Task: estimate the PET-OMat-S (machine-learned potential) result for Pt$_2$LaSrP$_2$ in P$\bar{3}$m1, #164.
Answer: G$_{VRH}$ 35.50 GPa, VRH Young's modulus 94.41 GPa, single-crystal elastic constant C11 171.0 GPa, single-crystal elastic constant C12 101.1 GPa, single-crystal elastic constant C13 53.03 GPa and single-crystal elastic constant C33 114.1 GPa

Q: What does Stillinger-Weber (force field) give for Cd$_7$STe$_6$ in R3m, #160?
A: The G$_{VRH}$ is 21.66 GPa, the VRH Young's modulus is 55.99 GPa, the single-crystal elastic constant C11 is 76.01 GPa, the single-crystal elastic constant C12 is 30.83 GPa, the single-crystal elastic constant C13 is 27.90 GPa and the single-crystal elastic constant C33 is 79.34 GPa.

Task: estimate the WC result for LiAg$_2$SbS$_4$ in I$\bar{4}$2m, #121.
Answer: G$_{VRH}$ 9.71 GPa, VRH Young's modulus 27.17 GPa, single-crystal elastic constant C11 47.49 GPa, single-crystal elastic constant C12 39.14 GPa and single-crystal elastic constant C13 44.72 GPa

Q: What does PET-MAD-S 1.6 (machine-learned potential) give for ordered Ga$_{0.875}$Al$_{0.125}$As$_{0.25}$Sb$_{0.75}$ in R3m, #160?
A: The G$_{VRH}$ is 31.76 GPa, the VRH Young's modulus is 79.31 GPa, the single-crystal elastic constant C11 is 98.98 GPa, the single-crystal elastic constant C12 is 31.85 GPa, the single-crystal elastic constant C13 is 25.22 GPa and the single-crystal elastic constant C33 is 111.0 GPa.

Task: estimate the GFN1-xTB (tight binding) result for Al4GaP5 in I-4.
Answer: G$_{VRH}$ 36.20 GPa, VRH Young's modulus 91.39 GPa, single-crystal elastic constant C11 105.5 GPa, single-crystal elastic constant C12 39.91 GPa, single-crystal elastic constant C13 47.08 GPa and single-crystal elastic constant C33 97.22 GPa

Task: estimate the PET-OMat-S (machine-learned potential) result for Ti4CoCu3 in Pmm2.
Answer: G$_{VRH}$ 58.07 GPa, VRH Young's modulus 151.7 GPa, ν$_H$ 0.306, longitudinal sound velocity v$_l$ (polycrystalline) 5.654 km s⁻¹, isotropic aggregate V$_S$ 2.989 km s⁻¹ and Debye temperature from elastic constants 411.9 K

Task: estimate the MACE-MPA-0 (machine-learned potential) result for LaCsS$_2$ in P6$_3$/mmc, #194.
Answer: G$_{VRH}$ 20.00 GPa, VRH Young's modulus 50.73 GPa, single-crystal elastic constant C11 66.79 GPa, single-crystal elastic constant C12 24.45 GPa, single-crystal elastic constant C13 20.75 GPa and single-crystal elastic constant C33 62.97 GPa

Q: What does PET-MAD-S 1.6 (machine-learned potential) give for Ga5N3PAs in R3m?
A: The G$_{VRH}$ is 62.99 GPa, the VRH Young's modulus is 160.9 GPa, the single-crystal elastic constant C11 is 199.0 GPa, the single-crystal elastic constant C12 is 66.05 GPa, the single-crystal elastic constant C13 is 74.67 GPa and the single-crystal elastic constant C33 is 263.5 GPa.

Q: What does PET-OMat-S (machine-learned potential) give for Pd$_2$Ir in Pnma, #62?
A: The G$_{VRH}$ is 72.80 GPa, the VRH Young's modulus is 194.5 GPa, the ν$_H$ is 0.336, the longitudinal sound velocity v$_l$ (polycrystalline) is 4.439 km s⁻¹, the isotropic aggregate V$_S$ is 2.206 km s⁻¹ and the Debye temperature from elastic constants is 299.0 K.

Task: estimate the MACE-MPA-0 (machine-learned potential) result for Sr4Cd5La in P4/mmm.
Answer: G$_{VRH}$ 17.28 GPa, VRH Young's modulus 42.83 GPa, single-crystal elastic constant C11 43.50 GPa, single-crystal elastic constant C12 19.81 GPa, single-crystal elastic constant C13 19.04 GPa and single-crystal elastic constant C33 43.42 GPa

Task: estimate the EAM (force field) result for Co2Pd4Ni3 in C2/m.
Answer: G$_{VRH}$ 48.41 GPa, VRH Young's modulus 132.1 GPa, ν$_H$ 0.364, longitudinal sound velocity v$_l$ (polycrystalline) 4.706 km s⁻¹, isotropic aggregate V$_S$ 2.174 km s⁻¹ and Debye temperature from elastic constants 310.4 K

Q: What does PBEsol give for AlCrLa$_2$O$_6$ in P4/mmm, #123 (at the lattice parameters of Ac$_2$CrAlO$_6$)?
A: The G$_{VRH}$ is 107.1 GPa, the VRH Young's modulus is 263.6 GPa, the single-crystal elastic constant C11 is 306.8 GPa, the single-crystal elastic constant C12 is 96.79 GPa, the single-crystal elastic constant C13 is 85.85 GPa and the single-crystal elastic constant C33 is 317.6 GPa.